DFT results

crystal  symmetry  system  functional  remark  Sc-rich equilibrium activation enthalpy of diffusion via V_Sc, with its most stable site as the zero of energy [eV]  equilibrium activation energy Q for diffusion via Al vacancies in the Sc-rich limit, measured from its lowest-energy site [eV]  equilibrium activation energy Q for diffusion via Sc vacancies in the Al-rich limit, measured from its lowest-energy site [eV]  Al-rich equilibrium activation enthalpy of diffusion via V_Al, with its most stable site as the zero of energy [eV]
Al1 Sc1  Pm-3m, No. 221  chromium impurity atoms dissolved, element-rich limits at μ_i = μ_i(pure element) or where a vacancy formation energy reaches zero, other compounds neglected  optB86b-vdW on r2SCAN geometries  the same calculation in r2SCAN missed its lab check; this route is in doubt  3.90  3.13  1.64  4.67